First-principles data

Task: estimate the rev-vdW-DF2//r2SCAN+rVV10 result for the reaction N-Ta(NMe2)4* + NH3 → N-Ta(NH2)(NMe2)3* + HNMe2 (co-reactant's ligand exchange; following N-H* + Ta(NMe2)5 → N-Ta(NMe2)4* + HNMe2; the grafted Ta is bonded to one NH of the surface) on β-Si3N4(0001) with 6.0 NH2 and 6.0 NH per nm² (1.50 nm² cell) (remark: r2SCAN+rVV10 missed its lab check on barriers).
Answer: activation energy from the adsorbed state 0.91 eV, ETS relative to separated reactants 0.62 eV, reverse activation energy from the adsorbed products 0.76 eV and energetic span of the reaction path, desorption included (largest rise from any state to a later one) 0.91 eV

Q: What does r²SCAN give for an O atom (bonded to 1 Ga and 3 Zn; 3.27 Å from the defect) at an O vacancy (charge +2; the missing O was bonded to 1 In and 3 Zn; nearest metals Zn at 2.0 Å, Zn at 2.3 Å, In at 2.4 Å, Zn at 2.6 Å and Zn at 3.3 Å) in amorphous In-Ga-Zn-O (In:Ga:Zn = 1:1:4) (remark: not checked against measurements; a learned potential made the glass; without the cell's charged background, about 0.2 eV higher per unit of positive charge; with the core hole its sign may differ)?
A: The O 1s binding energy shift in the initial-state approximation, relative to the O mean in the pristine film is -0.08 eV and the initial-state oxygen 1s core-electron binding energy minus that of the same atom without the defect is 0.21 eV.

Q: What does transition-state theory on r2SCAN+rVV10 give for the reaction [C2H3O2]* + Ru(EtCp)(NC4H4) → EtCp* + [C2H3O2]Ru(NC4H4)* (Ru(EtCp)(NC4H4) = (ethylcyclopentadienyl)(pyrrolyl)ruthenium) at a full inhibitor layer of acetic acid (bound by AcOH → C2H3O2* + ½ H2; 7.6 per nm²) on clean Ru(0001) (surface cell area 1.57 nm², p = 10 Pa) (remark: not checked against measurements; from a constrained structure, not a true saddle; the final products' energy is unknown; with estimated vibrations)?
A: The log10 of the site-normalized net reaction rate in s⁻¹ at 150 °C, with competing channels neglected is -87.2, the log10 of the site-normalized net reaction rate in s⁻¹ at 250 °C, with competing channels neglected is -70.8 and the log10 of the site-normalized net reaction rate in s⁻¹ at 350 °C, with competing channels neglected is -59.6.

Q: What does PBEsol give for a W-on-Ga substitution in indium gallium zinc oxide (No. 160) (ordered model, q = +3) (remark: its small supercell probably lowers the symmetry)?
A: The smallest eigenvalue of the on-site force-constant matrix of W is 39.0 eV/Å², the on-site force constant of W along the intermediate principal axis is 54.2 eV/Å² and the largest eigenvalue of the on-site force-constant matrix of W is 54.2 eV/Å².

Q: What does a collision-limit estimate on ωB97M-V//PBE0-D3(BJ) give for the gas-phase reaction CoCl(CO)4 → Co(CO)4 + Cl (remark: not checked against measurements; a ground state's spin is unsure)?
A: The upper-bound log10 k(p→∞) at 200 °C, with k in s⁻¹ is -10.0, the upper-bound log10 k(p→∞) at 300 °C, with k in s⁻¹ is -5.3 and the upper-bound log10 k(p→∞) at 400 °C, with k in s⁻¹ is -1.9.

Q: What does LAK on r2SCAN geometries give for an O atom (bonded to 2 In and 2 Zn; 2.85 Å from the defect) at an O vacancy holding one H (charge -1; as H on metal; the missing O was bonded to 3 In and 1 Zn; nearest metals In at 1.7 Å, In at 2.3 Å, In at 2.5 Å, In at 2.5 Å and Zn at 3.5 Å) in amorphous oxide of In and Zn in the atomic ratio 1:1 (remark: such values missed their lab check; a learned potential made the glass; it may ionize in a larger cell; metals trap two of the electrons, and in HSE06 such forms are almost never as stable as charge +1)?
A: The ¹⁷O quadrupole coupling constant (C_Q) is -1.32 MHz.

Task: estimate the ωB97M-V/SMD//B3LYP-D4 with 12 explicit outer waters result for C₇H₄NO₄⁻ in aqueous solution (singlet, protonated at ring N; ligand, in any protonation state: dipicolinate).
Answer: ⟨Σq_IAO⟩ of the outer waters -0.40 e

Task: estimate the rev-vdW-DF2 result for I substituting for one Al atom at a depth of 4.2 Å in Al/Ni-terminated NiAl(110) (remark: this method missed its lab check on pure metals).
Answer: I-for-Al substitutional energy with μ(I) = E(HI, gas) − ½E(H₂, gas) and μ(Al) = E(solid Al) per atom 4.39 eV

Q: What does PBEsol give for randomly distributed substitutional F on Ir sites in AlIr (No. 221) (c = 2.8/100 per lattice site, or 6% relative to Ir sites only) (remark: many defects may have changed form on relaxing)?
A: The g(EF), electronic density of states per atom at the Fermi level is 0.15 states/(eV atom).

Task: estimate the r²SCAN result for the 13 O atoms (those within 4 Å of the defect) at an O vacancy (charge 0; the missing O was bonded to 3 In; nearest metals In at 1.4 Å, In at 2.1 Å, In at 2.4 Å, In at 3.3 Å and In at 3.3 Å) in amorphous In-Zn oxide (In:Zn = 2:1) (remark: not checked against measurements; a learned potential made the glass).
Answer: initial-state contribution to the mean oxygen 1s binding-energy shift from the same atoms in the absence of the defect 0.03 eV

Task: estimate the PBEsol on r2SCAN+rVV10 geometries result for a free-standing (010) slab of polar orthorhombic (Pca21) HfO₂ with 6 cation layers (c as the polar axis, uptake of 4 H₂O per surface in a 26 Å² cell) (remark: the same calculation in r2SCAN+rVV10 missed its lab check).
Answer: surface energy (mean of both faces, relative to the crystal and free H2O at 0 K) -1.11 J/m^2 and ΔE per adsorbed H₂O with respect to the clean film (negative when adsorption is favored) -1.241 eV

Task: estimate the r2SCAN+rVV10 result for a 5-atom Mo cluster on bare tetragonal W2N(001), of the β-Mo2N type (lowest form found, unreacted with the surface) (remark: this method missed its lab check; rests on an intact structure that is metastable against reacting with the surface; the slab's magnetism may be an artefact; the surface is metastable, as it has a lower form).
Answer: binding energy per atom relative to isolated adatoms (positive = bound) 0.72 eV, reaction energy for cluster(N) → cluster(N−1) + isolated adatom, all adsorbed 0.93 eV, per-atom energy with the bulk metal as zero 1.09 eV, binding energy per atom relative to free atoms (positive = bound) 4.89 eV and binding energy relative to separate adsorbed clusters of 3 and 2 atoms (positive if bound) 1.54 eV

Q: What does r2SCAN+rVV10//rev-vdW-DF2 give for the reaction Mo(CH2CHCH2)Cp(CO)2* → Mo(cyclo[CCHCHCHCH])(CH2CHCH2)(CO)2* + H* on Mo(110) precovered with 2.9 CH2CHCH2 per nm² (cell cross-section 1.75 nm^2) (remark: the same calculation in rev-vdW-DF2 missed its lab check on clean surfaces' barriers; the layer rearranges into a higher form than its reference, and a lower one may exist; an adsorbed state may be short-lived; the search may have missed a lower arrangement of the layer)?
A: The activation energy from the adsorbed reactant is 1.22 eV.

Q: What does r2SCAN+rVV10//rev-vdW-DF2 give for the reaction Rh(cyclo[CCHCHCHCH])(CO)2* → Rh(CO)2* + cyclo[CCHCHCHCH]* on Si-terminated MnP-type RhSi(011) (axes b < a < c) (remark: the same calculation in rev-vdW-DF2 missed its lab check)?
A: The activation energy from the adsorbed reactant is 0.55 eV.

Task: estimate the PBEsol result for H diffusion along the Σ9 (221)[11̄0] STGB in fcc Rh (remark: the same calculation in r2SCAN missed its lab check).
Answer: solute segregation energy from the preferred site in bulk rhodium (negative for binding) -0.34 eV

Task: estimate the ωB97X-D3(BJ) result for gaseous Ti(SH)2⁻ (doublet, anion of: bis(sulfanyl)titanium) (remark: a ground state's spin is unsure).
Answer: E_ZPE 0.429 eV, lowest vibrational frequency in the harmonic approximation 84 cm^-1 and harmonic wavenumber of the highest-frequency mode 2424 cm^-1